Computed values

formula	space group	method	remark	ΔHf [eV per atom]	measured
NiBr2 (nickelous bromide)	P4_2/mnm, no. 136	r2SCAN	doubtful: it includes the strain energy of another functional's geometry	-0.50	NiBr2 (R-3m): formation enthalpy -50.7 kcal/mol (298 K)